| crystal | space group | case | functional | remark | closest separation of the S atom pair [Å] |
|---|---|---|---|---|---|
| Ru7SSi8 | P1 | far pair | r²SCAN | - | 3.399 |
| Ca2Au4SO7 | C2 | far pair | HSE06 | - | 4.409 |
| Rb6Zr3S2F16 | P1 | middle pair | PBEsol | - | 2.089 |
| Na2ZrGe2SO6 | P1 | far pair | HSE06 | - | 5.153 |
| Ba3Mn3Zn3Se8S | C2/m | close pair | HSE06 | not the ground state | 3.636 |